WC predicts that a neutral F-site vacancy in HfAsO₄F [C2/m, #12] (28-atom supercell, elemental reference states) (remark: doubtful: it includes the strain energy of another functional's geometry) has a formation enthalpy of 4.4 eV.
r2SCAN predicts that neutral In on the P site (site 2 of 3) in In₂PAs [Pmm2, #25] (32-atom supercell, elemental reference states) (remark: doubtful) has a formation enthalpy of 2.5 eV.
r2SCAN gives Sc₆Al₂CO [Fm3̄m, #225] a density of electronic states g(E) within roughly 0.4 eV on either side of the Fermi level of 0.446 states/eV per atom.
r2SCAN gives a (010) slab of La₃Pd₂Sn₄ [C2/m, #12] (thickness t = 9.4 Å) a surface energy of 1.0 J/m².
r2SCAN gives the (001) surface of Hf2TiNi2 [Immm] (8.4 Å film) a density of electronic states g(E) within roughly 0.2 eV on either side of the Fermi level of 1.290 states/eV per atom.
PBEsol+DMFT gives a neutral La-site vacancy in LaMn₂Al₂C [P4/mmm, #123] (24-atom supercell) a maximum PM-phase persistent d-shell moment of 1.248 μ_B and a largest unscreened (instantaneous) d-shell local moment of 2.282 μ_B.
r²SCAN+SOC predicts that a Sc substitutional on Y (next to 7 Pd) in Y₄Pd₃Cu [Pmm2, #25] (1 in every 16 substituted) has a density of electronic states g(E) within roughly 0.4 eV on either side of the Fermi level of 0.653 states/eV per atom.
PBEsol predicts that a (11-20) film of SrNiSi2 (about 10 Å thick (on the ordered crystal's own axes), with Pd for the outermost Ni) has a mean nearest-neighbour (NN) spacing of 2.520 Å, a vertical height h between the lowest and highest atoms of 8.366 Å and a nearest-neighbour distance from a substitution site to the rest of the slab of 2.368 Å.
HSE06 predicts that a (110) slab of NbPdGa [I4mm, #107] (thickness t = 8.2 Å) has a WF of 4.2 eV.
r²SCAN-L gives Ir₆InAl [P4/mmm, #123] a density of electronic states g(E) within roughly 0.4 eV on either side of the Fermi level of 0.943 states/eV per atom.
r²SCAN+rVV10+SOC gives a Te substitutional on P (site 4 of 6) in Ga₇P₆As [Cm, #8] (1 in every 12 substituted) (remark: doubtful: it includes the strain energy of another functional's geometry) a ΔE_sub of 1.7 eV.
rVV10 predicts that a nanosheet of SrTl₂O₂ [R3̄m, #166] (3-layer-thick film) has a cleavage energy of 0.4 J/m².